Calculated properties

Q: What does ωB97X-D3(BJ) give for the homogeneous gas-phase protolytic reaction between BBr₂OCH₃ and CH₃OH producing BBr(OCH₃)₂ and HBr?
A: The r_B–O (new bond in product 1) is 1.35 angstrom, the Mayer bond order (MBO) of the newly formed B–O bond in the first product is 1.37, the q_Hirshfeld(B) in product 1 is 0.24 e, the length of the newly formed H–Br bond in the second product is 1.42 angstrom and the Mayer bond order of the new H-Br bond in the second product is 0.99.

Task: estimate the B3LYP-D4/C-PCM result for the first intermediate in the aqueous cleavage of the B-O bond of B(OH)2-OSi(OH)3 (a cluster model of borosilicate glass) by acid hydrolysis with H3O⁺ (2 further explicit waters, etchant at 1 mol/L, associative path; at this point: adduct).
Answer: distance between the central B and the leaving O 1.422 angstrom